DFT results

At the PBE level, B2 SiRu shows a density of states within about 0.4 eV of the Fermi level of 0.143 states/eV per atom.
According to PBE, a neutral Sn monovacancy in ordered Sn0.25Ge0.75 in P-4m2 (calculated in a cell of 32 atoms) has a density of states within about 0.4 eV of the Fermi level of 0.250 states/eV per atom.
According to PBE, PtAuGe8 in C222 (remark: doubtful) has a density of states within about 0.4 eV of the Fermi level of 0.353 states/eV per atom.
At the optB88-vdW level, a Ga-on-Au substitution in Pt2AuAg intermetallic in P2/m (12.5% Ga substitution) shows a density of states within about 0.4 eV of the Fermi level of 0.506 states/eV per atom.
According to TPSS, MoSiC2 in P63mc (remark: doubtful: the average over energy may be far from the value at the Fermi level itself, and can even change the other way) has a density of states within about 0.4 eV of the Fermi level of 0.499 states/eV per atom.
At the PBE level, rock-salt NbC in Fm-3m shows a density of states within about 0.4 eV of the Fermi level of 0.371 states/eV per atom.
According to LDA, MoTaS2Se2 in P-6m2 has a density of states within about 0.4 eV of the Fermi level of 0.454 states/eV per atom.
At the PBE level, the tantalum molybdenum nitride TaMoN2 in P-6 (remark: doubtful: the average over energy may be far from the value at the Fermi level itself, and can even change the other way) shows a density of states within about 0.4 eV of the Fermi level of 0.457 states/eV per atom.
At the PBEsol level, a neutral Ti monovacancy in titanium nickel silicide TiNiSi4 in R-3m (calculated in a cell of 24 atoms) shows a density of states within about 0.4 eV of the Fermi level of 0.327 states/eV per atom.
According to PBE, a Se-on-S substitution in B1 LaS (3.7% Se substitution) has a density of states within about 0.4 eV of the Fermi level of 0.448 states/eV per atom.
According to r2SCAN+D3(BJ), a Ga-on-Pt substitution (site 2 of 3) in Pt3TeSe5 in P3m1 (substituted fraction x = 1/12) has a density of states within about 0.4 eV of the Fermi level of 0.188 states/eV per atom.
At the PBEsol level, a Pb-on-Sc substitution in yttrium scandium nitride YSc2N3 in I4/mmm (substituted fraction x = 1/10) (remark: doubtful) shows a density of states within about 0.4 eV of the Fermi level of 0.117 states/eV per atom.
According to PBEsol, a neutral N monovacancy (site 2 of 3) in Mo3TiCN3 in P3m1 (calculated in a cell of 32 atoms) has a density of states within about 0.4 eV of the Fermi level of 0.386 states/eV per atom.
According to r2SCAN+rVV10, As substituting for Te (next to 3 Nb) in NbHfTe4 in P-6m2 (6.25% As) has a density of states within about 0.4 eV of the Fermi level of 0.413 states/eV per atom.
At the PBEsol level, CoPt2Cu in Pmmm shows a density of states within about 0.4 eV of the Fermi level of 0.947 states/eV per atom, a spin polarisation near the Fermi level of -48.01 % and a largest spin moment on one atom of 2.002 μB.
According to rev-vdW-DF2, Mn2P2As3Cl3 in P31m has a density of states within about 0.4 eV of the Fermi level of 0.235 states/eV per atom, a spin polarisation near the Fermi level of 9.55 % and a largest spin moment on one atom of 3.972 μB.